At the HSE06 hybrid DFT level, Ba2PtCu in R3m shows a density of states within about 0.2 eV of the Fermi level of 0.729 states/eV per atom, a mean Fermi velocity of 3.954 10⁵ m/s, a shear modulus (Hill average) of 6.75 GPa, a Young's modulus (Hill average) of 17.99 GPa, an elastic constant C11 of 50.72 GPa and an elastic constant C12 of 23.36 GPa. At the r2SCAN meta-GGA level, AgAu2Pb in Cmc21 (remark: doubtful: it relaxed to a cell whose proportions differ from the given one's by over 8%) shows a density of states within about 0.2 eV of the Fermi level of 0.398 states/eV per atom. At the r2SCAN meta-GGA level, YNi2Pb in P63/mmc (on the lattice of YNi2Ga) shows a density of states within about 0.2 eV of the Fermi level of 0.525 states/eV per atom. According to GGA-PBEsol, TiNbCo5Pt in Pmm2 has a density of states within about 0.2 eV of the Fermi level of 0.966 states/eV per atom.